Computed values

Mo in Im-3m, Cl-Cl pair (Cl on Mo's site), 108-site supercell; r2SCAN meta-GGA (remark: not checked against measurements; the two sharing one site, which wasn't tried, may be lower; only an order of magnitude, with no vibrational entropy); log10 of the equilibrium pairing constant (the pairs' concentration over the product of the lone atoms', all per host atom, in dilute solution at 100 °C): 15.0; log10 of the equilibrium pairing constant (the pairs' concentration over the product of the lone atoms', all per host atom, in dilute solution at 400 °C): 8.4
ruthenium in P6_3/mmc, Ti_Ru-N_i pair, supercell, N_sites = 96; r2SCAN meta-GGA (remark: not checked against measurements; only an order of magnitude, with no vibrational entropy); log10 of the equilibrium pairing constant (the pairs' concentration over the product of the lone atoms', all per host atom, in dilute solution at 100 °C): 13.4; log10 of the equilibrium pairing constant (the pairs' concentration over the product of the lone atoms', all per host atom, in dilute solution at 400 °C): 7.8
Ir in Fm-3m, O-S pair (O off-centre on a vacant Ir site and S off-centre on a vacant Ir site), 108-site supercell; PBEsol on rescaled r2SCAN geometries (remark: not checked against measurements; may include binding to the vacancies beside the guests; the two sharing one site, which wasn't tried, may be lower; only an order of magnitude, with no vibrational entropy); log10 of the equilibrium pairing constant (the pairs' concentration over the product of the lone atoms', all per host atom, in dilute solution at 100 °C): 12.4; log10 of the equilibrium pairing constant (the pairs' concentration over the product of the lone atoms', all per host atom, in dilute solution at 400 °C): 6.9
nickel monosilicide in Pnma, interstitial-substitutional H-O pair, with O replacing Ni and displaced from the ideal lattice site,, MnP-type structure, 96-site supercell; r2SCAN meta-GGA (remark: not checked against measurements; may include binding to the vacancy beside O; only an order of magnitude, with no vibrational entropy); log10 of the equilibrium pairing constant (the pairs' concentration over the product of the lone atoms', all per host atom, in dilute solution at 100 °C): 6.9; log10 of the equilibrium pairing constant (the pairs' concentration over the product of the lone atoms', all per host atom, in dilute solution at 400 °C): 4.2
nickel monoaluminide in Pm-3m, F-O pair (both atoms off-center substitutionals on Ni sites), CsCl-type structure, 108-site supercell; r2SCAN meta-GGA (remark: not checked against measurements; may include binding to the vacancies beside the guests; the two sharing one site, which wasn't tried, may be lower; the interaction reaches far, so further shells and periodic images may matter; only an order of magnitude, with no vibrational entropy); log10 of the equilibrium pairing constant (the pairs' concentration over the product of the lone atoms', all per host atom, in dilute solution at 100 °C): 15.7; log10 of the equilibrium pairing constant (the pairs' concentration over the product of the lone atoms', all per host atom, in dilute solution at 400 °C): 8.7